Computed values

rev-vdW-DF2 predicts that N<sub>2</sub> adsorbed on the Ru(0001) surface at an ethylbenzene precoverage of 1.3 nm⁻² (1.59 nm² cell, PhEt: ethylbenzene) has a shortest interfacial N–Ru bond, adsorbate N to surface Ru of 1.95 Å and a r(N–N) within the adsorbate of 1.13 Å.